Computed values

Within r2SCAN+rVV10, monoclinic Y5Se6 in No. 12 is found to have a L* value of 33, a CIELAB a* of 27, a yellowness (b*) of -17 and a chroma C* of 32.